With HSE06, we obtain for CsYTlInI6 in R3 a calculated bandgap energy of 3.34 eV. With r2SCAN, we obtain for Ti4GeSi in I422 a density of 5.125 g/cc, a mean NN distance of 2.598 Å, a unit-cell parameter a of 6.158 Å, a length of lattice vector c of 4.993 Å and a mean distance between the titanium site and the 15 closest atoms of 3.001 Å.